Computed values

compound & case & theory & remark & stable charge state at the a-Al2O3 VBM [e] & stable charge state at the CBM of amorphous Al2O3 [e] \\
\hline
an O vacancy near the interface of amorphous Al2O3 on amorphous SiO2 & 1.2 Å into the amorphous Al2O3 from interface 2 & DFT (r2SCAN) & one site in one model; shallow levels aren't counted; a lower structure may be missing & 2 & -1 \\